Computed values

Calculations on Sc7Ti22TaW3N33 (P1) with r²SCAN yield a theoretical band gap of 0.00 eV.